4H-silicon carbide, C(Si)-F(i) complex, on the hexagonal site of Si, net spin 1 μB at charge 0 and 0 μB at charge -1, in a metastable form at charge -1 / DD-r2SCAN + one-dimensional multiphonon theory with HSE06 coupling (remark: one charge is never the lowest (negative U); the pair isn't bound at some charges; such values missed their lab check badly, and real capture can be far faster) / σ_n(T = 300 K) for direct multiphonon capture of an electron at a defect of charge 0 4.8e-15 cm²